Q: What does r²SCAN+rVV10 shifted to the HSE06 gap give for Tl4SmY3S8 (space group R-3m)?
A: The refractive index at 589 nm (across c) is 2.71 and the refractive index at 589 nm (along c) is 2.81.

Task: estimate the r²SCAN+U+rVV10 shifted to the HSE06 gap result for RbIn2TiBr6 (space group P-1).
Answer: refractive index at 589 nm (at 35° from a) 2.06, refractive index at 589 nm (at 5° from c) 2.10 and refractive index at 589 nm (at 21° from b) 2.14

Q: What does r²SCAN+U+rVV10 shifted to the HSE06 gap give for CrI2Cl (space group C2/m)?
A: The refractive index at 589 nm (at 43° from c) is 2.45, the refractive index at 589 nm (along b) is 2.66 and the refractive index at 589 nm (at 26° from a) is 3.04.

Q: What does r²SCAN shifted to the HSE06 gap give for TlCaRhF6 (space group Imma)?
A: The refractive index at 589 nm (along a) is 1.71, the refractive index at 589 nm (along b) is 1.61 and the refractive index at 589 nm (along c) is 1.61.

Task: estimate the r²SCAN shifted to the HSE06 gap result for Tl2GeF6 (space group P-3m1).
Answer: refractive index at 589 nm (across c) 1.75 and refractive index at 589 nm (along c) 1.73

Q: What does r²SCAN+rVV10 shifted to the HSE06 gap give for MgSbS2Br (space group C2/m)?
A: The refractive index at 589 nm (at 36° from c) is 2.55, the refractive index at 589 nm (at 38° from a) is 2.94 and the refractive index at 589 nm (along b) is 2.98.

Task: estimate the r²SCAN+rVV10 shifted to the HSE06 gap result for GeS (space group Imm2).
Answer: refractive index at 589 nm (along a) 3.16, refractive index at 589 nm (along b) 3.24 and refractive index at 589 nm (along c) 3.38
Experiment gives GeS (Pnma) a refractive index of 3.267 (at 589 nm) and a refractive index of 3.48 (at 589 nm).

Q: What does r²SCAN+rVV10 shifted to the HSE06 gap give for CsUH2Cl8 (space group P-1)?
A: The refractive index at 589 nm (at 28° from a) is 1.73, the refractive index at 589 nm (at 26° from b) is 1.74 and the refractive index at 589 nm (at 29° from c) is 1.79.

Task: estimate the r²SCAN+rVV10 shifted to the HSE06 gap result for IrSI (space group Pmmn).
Answer: refractive index at 589 nm (along a) 3.52, refractive index at 589 nm (along b) 3.40 and refractive index at 589 nm (along c) 3.12

Q: What does r²SCAN+rVV10 shifted to the HSE06 gap give for Cs4As2O5 (space group Cm)?
A: The refractive index at 589 nm (at 33° from a) is 1.79, the refractive index at 589 nm (along b) is 1.83 and the refractive index at 589 nm (at 44° from c) is 1.88.

Task: estimate the r²SCAN+U shifted to the HSE06 gap result for Th4UO10 (space group R-3m).
Answer: refractive index at 589 nm (across c) 2.13 and refractive index at 589 nm (along c) 2.11

Q: What does r²SCAN+rVV10 shifted to the HSE06 gap give for MgGeO3 (space group P21/m)?
A: The refractive index at 589 nm (at 17° from c) is 1.70, the refractive index at 589 nm (at 26° from a) is 1.71 and the refractive index at 589 nm (along b) is 1.73.
In the lab, MgGeO3 (phase not stated) shows a refractive index of 1.759 (at 589 nm, greatest principal value).

Task: estimate the r²SCAN shifted to the HSE06 gap result for SrAl2Ge2O8 (space group P-3).
Answer: refractive index at 589 nm (across c) 1.61 and refractive index at 589 nm (along c) 1.62

Q: What does r²SCAN+rVV10 shifted to the HSE06 gap give for Ba3Sb2 (space group P-3m1)?
A: The refractive index at 589 nm (across c) is 3.29 and the refractive index at 589 nm (along c) is 3.18.

Q: What does r²SCAN+U shifted to the HSE06 gap give for Magnéli phase V6O11?
A: The refractive index at 589 nm (at 20° from b) is 3.19, the refractive index at 589 nm (at 4° from a) is 3.34 and the refractive index at 589 nm (at 19° from c) is 3.54.

Task: estimate the r²SCAN+rVV10 shifted to the HSE06 gap result for Rb2KBP2 (space group C2/c).
Answer: refractive index at 589 nm (at 51° from c) 2.02, refractive index at 589 nm (along b) 2.03 and refractive index at 589 nm (at 30° from a) 2.95

Q: What does r²SCAN shifted to the HSE06 gap give for Sr3ScIrO6 (space group R-3c)?
A: The refractive index at 589 nm (across c) is 2.07 and the refractive index at 589 nm (along c) is 2.27.

Q: What does r²SCAN+rVV10 shifted to the HSE06 gap give for C10H22N4O10 (space group C2)?
A: The refractive index at 589 nm (along b) is 1.56, the refractive index at 589 nm (nearly perpendicular to the bc plane) is 1.71 and the refractive index at 589 nm (at 5° from c) is 1.76.

Q: What does r²SCAN+rVV10 shifted to the HSE06 gap give for K2NaCdBr5 (space group Cmc21)?
A: The refractive index at 589 nm (along a) is 1.79, the refractive index at 589 nm (along b) is 1.81 and the refractive index at 589 nm (along c) is 1.82.

Task: estimate the r²SCAN shifted to the HSE06 gap result for RbNaScF5 (space group C2/c).
Answer: refractive index at 589 nm (at 5° from c) 1.39, refractive index at 589 nm (along b) 1.42 and refractive index at 589 nm (nearly perpendicular to the bc plane) 1.42

Task: estimate the r²SCAN+U shifted to the HSE06 gap result for Zr15VO32 (space group P1).
Answer: refractive index at 589 nm (at 4° from c) 2.08, refractive index at 589 nm (at 22° from b) 2.15 and refractive index at 589 nm (at 20° from a) 2.16

Q: What does r²SCAN shifted to the HSE06 gap give for KNa2IrO4 (space group I-4)?
A: The refractive index at 589 nm (across c) is 2.35 and the refractive index at 589 nm (along c) is 1.64.

Task: estimate the r²SCAN+U shifted to the HSE06 gap result for CsLiUCl6 (space group P312).
Answer: refractive index at 589 nm (across c) 1.65 and refractive index at 589 nm (along c) 1.64

Task: estimate the r²SCAN shifted to the HSE06 gap result for CuHF3 (space group P21/c).
Answer: refractive index at 589 nm (along b) 1.45, refractive index at 589 nm (at 18° from a) 1.49 and refractive index at 589 nm (at 15° from c) 1.54